Calculated properties

Calculations on 2H-AlAgO2 (+1.2% isotropic strain within the (11-20) plane) with HSE yield an a of 2.910 Å, a lattice parameter c of 12.36 Å, a crystal density of 6.166 g cm⁻³, an average distance from each atom to its closest neighbor of 1.974 Å, a minimum first-shell distance around Al of 1.922 Å and a maximum distance from Al to its first-shell neighbors of 1.945 Å. Experimentally, unstrained AlAgO2 (2H, P63/mmc) has a = 2.896, c = 12.219 Å (single crystal, X-ray diffraction).
Calculations on WNb3C2N2 (P3m1) with GGA-PBEsol yield a reflectance (589 nm) of 47.67 %, a n at 589 nm of 4.446, a n at 193 nm of 2.203 and an extinction coefficient κ (λ = 193 nm) of 2.403.
With GGA-PBEsol, we obtain for PbCd3S3Se (Amm2) an average electron effective mass of 0.20 m0.
Calculations on CrSeBr (C2/m) (lattice parameters set to CrTeBr values) with r²SCAN yield a largest on-site spin moment of 3.286 μ_B.
With GGA-PBEsol, we obtain for a two-dimensional (2D) nanosheet of AgAs2BiSe6 (lattice parameters set to AgP2BiSe6 values) (remark: doubtful) an ionization potential of 5.58 eV.
With HSE06+D3, we obtain for Al6Te2Se3S (P3m1) (-1% biaxial strain in the (0001) plane) a theoretical direct gap Eg,dir of 2.252 eV, a direction-averaged hole mass mh (harmonic mean) of 0.313 m0, an energy relative to the unstrained structure of 1.920 meV per atom and an average in-plane stress (σxx + σyy)/2 (tensile > 0) of -1.115 GPa.
Calculations on Hg2LiMg3 (P4/mmm) with WC yield a volume per atom of 19.1 Å³ per atom.
With SG4, we obtain for NbZr2Si2 (P4/mbm) (uniaxially strained by -1.2% along [110]) a volume per atom of 17.2 Å³ per atom.
With PET-OMat-S (machine-learned potential), we obtain for W2IrCo2Si4 (P3m1) (remark: without LO-TO splitting) a highest-frequency Γ mode without LO–TO splitting of 365 1/cm.
With HISS, we obtain for C4H5N3O5 (P-1) a theoretical direct gap Eg,dir of 4.092 eV.
Calculations on Nb2SC MAX phase (P63/mmc) with MS2 yield a theoretical band gap Eg of 0.00 eV. Experimentally, Nb2SC (P63/mmc) has a band gap of 0 eV (a metal, no gap).
Calculations on Rb6OSe2 (P-3m1) with MVS yield a theoretical band gap Eg of 2.29 eV.
With r2SCAN+rVV10, we obtain for CBrN (R3m) an E_form of 0.38 eV/atom. Measurements on CBrN (Pmmn) find a formation enthalpy of 33.58 kcal/mol (298 K).
Calculations on ordered GaTe0.125Se0.5S0.375 (P3m1) (-0.8% isotropic strain within the (0001) plane) with HSE06+D3 yield a theoretical band gap Eg of 1.09 eV.
With GGA-PBEsol, we obtain for BaScGeF (P4/nmm) (on the lattice of BaScSiF) a K0 of 45 GPa.
With GGA-PBEsol, we obtain for La4PdAg3 (Pmm2) a N(E) within ~0.2 eV of EF of 0.987 states/eV per atom.